First-principles data

Within PBE+D3(BJ), In2GaAlSb4 (P-4m2) (+3% uniaxial strain along [001], other dimensions held) is found to have a ΔE vs. the undeformed cell of 5.575 meV per atom and a σ_uniaxial (tensile > 0) of 1.861 GPa. W2MoO9 (Cmmm) (-1.6% biaxial strain in the (001) plane) was studied in PW91, where its ΔE vs. the undeformed cell equals 11.16 meV per atom and its mean in-plane stress σ_∥ (positive = tensile) equals -7.539 GPa. Sr3MgPtO6 (R-3c) (-1.6% uniaxial strain along [1-100]) was studied in GGA-PBE, where its ΔE vs. the undeformed cell equals 1.832 meV per atom and its σ_uniaxial (tensile > 0) equals -2.476 GPa. Co2Ni2CuPd (P3m1) (-2% uniaxial strain along [0001]) was studied in EAM (force field), where its ΔE vs. the undeformed cell equals 3.544 meV per atom and its σ_uniaxial (tensile > 0) equals -4.754 GPa. Within GGA-PBEsol, Sn5SeTe4 (R-3m) (-0.5% biaxial strain in the (0001) plane) is found to have a ΔE vs. the undeformed cell of 0.353 meV per atom and a mean in-plane stress σ_∥ (positive = tensile) of -0.365 GPa. Within MACE-MPA-0 (machine-learned potential), SnGeSi2O8 (Cmm2) (-2% biaxial strain in the (001) plane) is found to have a ΔE vs. the undeformed cell of 9.871 meV per atom and a mean in-plane stress σ_∥ (positive = tensile) of -8.707 GPa. Within PBE+D3, SnGeO4 (Cmmm) (+2.4% uniaxial strain along [010]) is found to have a ΔE vs. the undeformed cell of 6.585 meV per atom and a σ_uniaxial (tensile > 0) of 7.572 GPa. antiperovskite Fe3AlC (-0.75% biaxial strain in the (110) plane) was studied in GGA-PBE (remark: doubtful), where its ΔE vs. the undeformed cell equals 0.848 meV per atom and its mean in-plane stress σ_∥ (positive = tensile) equals -1.772 GPa.